Simulation summary

We ran DFT (PBEsol) on C54-TiSi<sub>2</sub> and found that its resistivity ρ at 300 K is 10.8 μΩ cm. In experiments on TiSi2 (Fddd), the resistivity is 15 μΩ cm (C54).

When Cu3Au-type Ni<sub>3</sub>In (under uniaxial strain of +1% in the [110] direction) is calculated with DFT (r2SCAN), the lowest Γ-point phonon frequency excluding acoustic modes (imaginary reported as negative) is 133.6 cm^-1.

We ran DFT (r2SCAN) on PtPbBiO<sub>6</sub> (P312) (+2.4% biaxial strain parallel to (0001)) and found that its lowest Γ-point phonon frequency excluding acoustic modes (imaginary reported as negative) is 68.59 cm^-1.

We ran r2SCAN+rVV10 on SrCaIr<sub>2</sub>Fe<sub>2</sub>Sn<sub>4</sub> (C222) (remark: not the ground state) and found that its cell volume per atom is 21.8 A^3/atom.

When SnV<sub>2</sub>O<sub>6</sub> (C2/c) is calculated with DFT (r2SCAN) (remark: doubtful), the electron effective mass m* is 2.27 mₑ.

When PtAu (P-3m1) is calculated with hybrid DFT (HSE06), the N(E) within ~0.2 eV of E<sub>F</sub> is 0.579 states/eV per atom and the average v<sub>F</sub> is 6.714 10⁵ m/s.

When P<sub>2</sub>S<sub>3</sub> (P2<sub>1</sub>/c) is calculated with r2SCAN+D3(BJ), the average bond length from P to its 3 closest atoms is 2.136 Å.

When Cd<sub>4</sub>Zn<sub>4</sub>S<sub>7</sub>Se (P3m1) is calculated with PET-OMat-S+D3(BJ) (machine-learned potential) (remark: without LO-TO splitting), the maximum zone-center phonon frequency (no LO-TO splitting) is 336 cm^-1.

When ZnCN<sub>2</sub> (I-42d) (under uniaxial strain of -1% in the [110] direction) is calculated with DFT (PBEsol) (remark: without LO-TO splitting), the maximum zone-center phonon frequency (no LO-TO splitting) is 2092 cm^-1.

We ran DFT (r2SCAN) on CuAl<sub>3</sub> (P4/nmm) and found that its N(E) within ~0.2 eV of E<sub>F</sub> is 0.317 states/eV per atom.

We ran DFT (LDA) on CsAgO2 (C2/c) and found that its cell volume per atom is 22.5 A^3/atom.

We ran DFT (r2SCAN) on Ba<sub>2</sub>GeO<sub>4</sub> (Ama2) and found that its crystallographic density D<sub>x</sub> is 5.435 g cm⁻³, its unit-cell parameter a is 8.203 Å, its lattice parameter b is 10.07 Å and its c lattice constant is 6.085 Å. Experimentally, Ba2GeO4 (orthorhombic, Pnma) has a density of 5.71 g/cm³.